Q: What does MACE-MPA-0 (machine-learned potential) give for SrNa₂O₂ [P3̄m1, No. 164]?
A: The bulk modulus B is 65 GPa.

Q: What does PBEsol give for ZrLaN₂ [R3̄m, No. 166] (+0.75% (0001) biaxial strain)?
A: The atomic volume is 14.4 A^3/atom.

Q: What does r2SCAN give for SnSi4 [I-4m2]?
A: The calculated band-gap energy is 0.38 eV.

Q: What does TASK give for Al₂Mn₆ScGe₄ [P6̄m2, No. 187] (antiferromagnetic order between adjacent (0001) planes)?
A: The calculated band-gap energy is 0.00 eV.

Q: What does r2SCAN give for Sn₃AlNiCe [Cmcm, No. 63]?
A: The heat of formation is -0.36 eV atom⁻¹.

Task: estimate the r2SCAN result for NiHfGe₂ [Pmn2₁, No. 31] (+1.5% (100) biaxial strain).
Answer: maximum distance from Ge to its first-shell neighbors 3.142 angstrom and strain along the (100) plane normal -1.015 %

Task: estimate the r2SCAN result for GaAlZn₂Au₄La₂ [C222, No. 21] ([100]–[010] shear strain: +3.6%).
Answer: mean distance to the closest neighbouring atom 2.719 angstrom and maximum distance from La to its first-shell neighbors 3.572 angstrom

Task: estimate the PET-OMat-S (machine-learned potential) result for SnSc₅Te₄ [I4/m, No. 87].
Answer: elastic stiffness coefficient c44 15.71 GPa, polycrystalline Poisson's ratio ν (Hill average) 0.300, polycrystalline longitudinal sound velocity 4.184 km s⁻¹, v_t (polycrystal) 2.236 km s⁻¹ and elastic Debye temperature θ_D 251.8 K